First-principles data

Task: estimate the r2SCAN result for NaSbTeO6 in No. 149.
Answer: compression modulus 67 GPa

Q: What does PBE give for UAuSi in No. 62?
A: The largest local moment is 2.29 μ_B, the magnetisation μ0M is 0.56 T, the magnitude of the spin polarisation of the Fermi-level density of states is 85 % and the ferromagnetic stabilization energy relative to the lowest competing magnetic order is 39 meV per magnetic atom.

Task: estimate the PBE result for NaGd2ScS5 in No. 63.
Answer: V/N 23.6 Å³ per atom

Q: What does HSEsol give for CsCaBi in No. 189?
A: The V/N is 41.6 Å³ per atom.

Q: What does QSGW give for LaSbSiO6 in No. 149?
A: The minimum vertical gap Eg,dir in qsGW is 8.02 eV.

Q: What does r2SCAN give for ScBe2C2 in No. 164?
A: The ρ_calc is 3.17 g/cm^3, the E_coh per atom is 5.71 eV/atom and the total density of states (TDOS) at EF is 0.35 per eV per atom.

Task: estimate the r²SCAN+rVV10 result for KMn4AsSe3 in No. 63.
Answer: V/N 23.5 Å³ per atom

Task: estimate the r2SCAN result for β-AgVO3 in No. 8.
Answer: ρ_calc 5.51 g/cm^3, ΔE vs. competing phases -11 meV/atom and E_coh per atom 5.07 eV/atom
Experiment gives AgVO3 (orthorhombic) a density of 5200 kg/m³, or 5.2 g/cm³.

Q: What does r2SCAN give for LaGa2 in I41/amd?
A: The net magnetic moment μ is 0.00 Bohr magnetons per atom.

Task: estimate the HSE06 result for AgIrO2 in No. 166.
Answer: V/N 13.2 Å³ per atom

Task: estimate the PBE result for Ti5B4S3 in No. 187.
Answer: E_form -1.25 eV/atom

Q: What does r²SCAN+rVV10 give for NiVO3 in No. 62?
A: The largest local moment is 1.56 μ_B, the magnetisation μ0M is 0.00 T and the ferromagnetic stabilization energy relative to the lowest competing magnetic order is -26.8 meV per magnetic atom.

Task: estimate the PBEsol+DMFT at 600 K with a fixed double counting, paramagnetic result for CoNi14In7 in No. 38 (double counting: fixed, kelvin: 600).
Answer: band gap of the paramagnetic state from DMFT 0.0 eV, mass renormalisation factor within DMFT 1.9, γ per formula unit (DMFT) 88.5 mJ/(mol K²), DMFT long-time local moment along one axis in the paramagnetic state, maximum over sites 1.0 μ_B and largest single-axis instantaneous local moment from dynamical mean-field theory 1.60 μ_B

Task: estimate the PBE result for C15 Laves phase BaPd2.
Answer: computed bandgap 0.00 eV

Task: estimate the r2SCAN result for Sr2CuNiO4 in No. 132.
Answer: largest local moment 0.41 μ_B, magnetisation μ0M 0.00 T, magnitude of the spin polarisation of the Fermi-level density of states 0.0 % and ferromagnetic stabilization energy relative to the lowest competing magnetic order -17 meV per magnetic atom

Q: What does r2SCAN give for Y2Co3Al in P3121?
A: The E_form is -0.20 eV/atom.

Q: What does r2SCAN give for HgSc(CO3)2 in No. 148?
A: The net magnetic moment μ is 0.00 Bohr magnetons per atom.

Q: What does r²SCAN+rVV10 give for NdPb4Sb4 in No. 156?
A: The V/N is 32.8 Å³ per atom.

Task: estimate the r2SCAN result for HfSiTe in No. 129.
Answer: net magnetic moment μ 0.00 Bohr magnetons per atom

Q: What does r2SCAN give for Ca4Co3H12 in No. 229?
A: The V/N is 9.1 Å³ per atom.

Q: What does HSEsol give for SrAgAs in No. 194?
A: The net magnetic moment μ is 0.00 Bohr magnetons per atom.

Task: estimate the PBE result for Co3Si in No. 194.
Answer: compression modulus 247 GPa

Task: estimate the r2SCAN result for Ta3Nb4B2C6 in No. 187.
Answer: E_form -0.64 eV/atom

Task: estimate the PBEsol result for high-temperature tetragonal La2NiO4.
Answer: W (frontier d-orbital bandwidth) 4.37 eV, magnitude of the largest tight-binding hopping matrix element of the frontier d bands 0.467 eV and spread in frontier d-orbital energies εd 1.55 eV